PBEsol on HSE06 geometries predicts that the nitrogen-hydrogen pair (N_O–H_i) in hexagonal lanthanum(III) oxide (charge +1, spin 1/2, on the O site with 6 La at a mean 2.73 Å, about C1 symmetry, nucleus: La with 6 O at 2.28 to 2.69 Å, 1 H at 2.52 Å and 1 N at 2.91 Å, 2.91 Å from the atom with the most spin) (remark: this charge is never the stable one; another electronic state than HSE06's) has a Voronoi spin population of the atom of 0.003 electrons.
DD-PBE0 on HSE06 geometries gives the complex formed by a phosphorus-for-carbon substitution and a vanadium-for-silicon substitution in 4H-silicon carbide (4H polytype, charge +1, spin 1/2, on the quasi-cubic site of C and the quasi-cubic site of Si, about Cs symmetry, nucleus: Si with 3 C at 1.86 to 1.87 Å and 1 P at 2.17 Å, 3.76 Å from the atom with the most spin, mean of 2 alike) a Voronoi spin population of the atom of 0.006 electrons.
PBEsol on HSE06 geometries gives a technetium-for-zirconium substitution in monoclinic zirconium oxide (charge -3, spin 1, about C1 symmetry, nucleus: Zr with 7 O at 2.13 to 2.30 Å and 1 Tc at 2.71 Å, 2.71 Å from the atom with the most spin) (remark: this charge is never the stable one; the ground state is unsure) a Voronoi spin population of the atom of -0.052 electrons.
r2SCAN on HSE06 geometries gives the phosphorus-titanium pair (P_Si–Ti_Hf) in hafnium orthosilicate (I41/amd) (charge -2, spin 1/2, about C1 symmetry, nucleus: Si with 4 O at 1.62 to 1.63 Å, 3.46 Å from the atom with the most spin) a Voronoi spin population of the atom of 0.002 electrons.
HSE06 hybrid DFT gives a tungsten-for-hafnium substitution in ordered Hf0.5Zr0.5O2 (Pc) (polar orthorhombic phase, Hf and Zr in alternate (001) planes, charge 0, spin 1, about C1 symmetry, nucleus: Hf with 7 O at 2.03 to 2.26 Å, 3.5 Å from the atom with the most spin) a Voronoi spin population of the atom of 0.003 electrons and an integrated d spin density inside the atomic PAW sphere of 0.003 electrons.
DD-PBE0 on HSE06 geometries gives Cu on Ga's site in zinc-blende GaP (F-43m) (charge 0, spin 1, about C3v symmetry, nucleus: Ga with 4 P at 2.36 to 2.38 Å, 3.81 Å from the atom with the most spin, mean of 6 alike) (remark: sensitive to the k-mesh) a Voronoi spin population of the atom of 0.015 electrons.
HSE06 hybrid DFT gives the tungsten-vacancy pair (W_In–V_In) in bixbyite indium sesquioxide (Ia-3) (charge +1, spin 1/2, on the In site with 6 O at a mean 2.18 Å and the In site with 6 O at a mean 2.19 Å, about C1 symmetry, nucleus: W with 6 O at 1.78 to 2.15 Å, part of the defect, 5.44 Å from the atom with the most spin) (remark: this charge is never the stable one) a Voronoi spin population of the atom of 0.000 electrons.
DD-PBE0 on HSE06 geometries predicts that Ag on Zn's site next to Na on Zn's site in wurtzite ZnO (P63mc) (charge 0, spin 1, about Cs symmetry, nucleus: Zn with 4 O at 1.95 to 1.96 Å, 3.35 Å from the atom with the most spin, mean of 2 alike) has a Voronoi spin population of the atom of 0.006 electrons.